{"compound": "indium(II) selenide (InSe)", "system": "nanosheet", "method": "HSE06@PBE", "valence band maximum below the vacuum level [eV]": 6.43}
{"compound": "HfSnS4", "system": "sheet", "method": "r2SCAN", "valence band maximum below the vacuum level [eV]": 6.87}
{"compound": "indium gallium telluride (In₃GaTe₄)", "system": "nanosheet", "method": "TPSS", "valence band maximum below the vacuum level [eV]": 5.45}
{"compound": "GeSb₂SeTe₃", "system": "nanosheet", "method": "HSE06", "remark": "doubtful", "valence band maximum below the vacuum level [eV]": 4.98}
{"compound": "plumbous oxide (PbO)", "system": "nanosheet, in-plane strain: +1%, biaxial", "method": "HSE06", "valence band maximum below the vacuum level [eV]": 5.12}
{"compound": "GaSBr", "system": "sheet, on the lattice of CrSBr", "method": "PBE", "valence band maximum below the vacuum level [eV]": 5.62}
{"compound": "GeS₄Sn", "system": "nanosheet", "method": "PBE", "valence band maximum below the vacuum level [eV]": 6.56}
{"compound": "hafnium(IV) selenide (HfSe₂)", "system": "nanosheet", "method": "PBE", "valence band maximum below the vacuum level [eV]": 5.56}
{"compound": "SnPtS2Se2", "system": "sheet, +2.4% biaxial strain in its plane", "method": "rVV10", "remark": "doubtful", "valence band maximum below the vacuum level [eV]": 6.18}
{"compound": "BiSSbTe₂", "system": "nanosheet, in-plane strain: -0.5%, biaxial", "method": "revPBE", "valence band maximum below the vacuum level [eV]": 5.14}
{"compound": "tin(II) oxide (SnO)", "system": "nanosheet", "method": "LDA+U", "valence band maximum below the vacuum level [eV]": 5.59}
{"compound": "GST-124 (GeSb₂Te₄)", "system": "nanosheet, in-plane strain: +1%, biaxial", "method": "WC", "remark": "doubtful", "valence band maximum below the vacuum level [eV]": 4.72}